Computed values

When trigonal Al₅GaN₃P₃ (space group P3m1, #156) is calculated with PBEsol0 (remark: doubtful: the cell isn't fully relaxed), the calculated largest gap near EF is 0.890 eV and the calculated energy separation between the highest filled and lowest empty states is 0.890 eV. We ran DFT-PBEsol on the (010) surface of monoclinic RbLiCd₃O₄ (rubidium lithium cadmium oxide) (space group Cm, #8) (3.7 Å thick layer) and found that its surface energy γ is 0.49 J/m². When monoclinic Hg₈Mg₂S₂Te₇Se (space group Pm, #6) is calculated with DFT-r2SCAN, the density is 6.875 g/cc, the ⟨dNN⟩ is 2.714 Å, the unit-cell edge length a is 7.809 Å, the lattice parameter b is 4.525 Å, the unit-cell parameter c is 18.56 Å and the conventional-cell β is 97.90 degrees. We ran DFT-r2SCAN on the (110) surface of Ta3Ru4Al (space group P4/mmm) (10.8 Å film) and found that its surface energy γ is 2.45 J/m². When tetragonal Ta-W-Mo compound Ta₄W₅Mo (space group P4/mmm, #123) is calculated with BEEF-vdW, the electronic density of states near the Fermi level (within about 0.2 eV) is 0.547 states/eV per atom. When the (010) surface of monoclinic Cu₂GeO₃ (space group Cc, #9) (5.3 Å thick layer) is calculated with vdW-DF2, the calculated bandgap is 1.08 eV. When a neutral Ta vacancy (site 2 of 2) in HfTa2NbN4 (space group P3m1) (32-atom cell, from the pure elements) is calculated with MS-PBEl (remark: doubtful: it includes the strain energy of another functional's geometry), the defect formation energy is 1.86 eV. When orthorhombic silver(I) dicyanamide (space group Pnma, #62) is calculated with DFT-r2SCAN, the calculated largest gap near EF is 3.965 eV and the calculated energy separation between the highest filled and lowest empty states is 3.965 eV. When a Se substitutional on P (site 1 of 2) in tetragonal Ir₂YLaP₂O₂ (space group P4mm, #99) (sublattice concentration 1/8) is calculated with DFT-PBEsol, the electronic density of states near the Fermi level (within about 0.4 eV) is 0.272 states/eV per atom. We ran PBEsol+DMFT on the (001) surface of cubic V₄CuTe₈ (vanadium copper telluride) (space group F-43m, #216) (16.1 Å thick layer) and found that its calculated bandgap is 0.00 eV. We ran r2SCAN+D3(BJ) on Hf2Zr2S3Se5 (space group P1) and found that its calculated largest gap near EF is 0.607 eV and its calculated energy separation between the highest filled and lowest empty states is 0.607 eV. We ran HSEsol on the (010) surface of orthorhombic Ba₂SeTe (space group Pmmn, #59) (10.2 Å thick layer) and found that its calculated bandgap is 2.38 eV.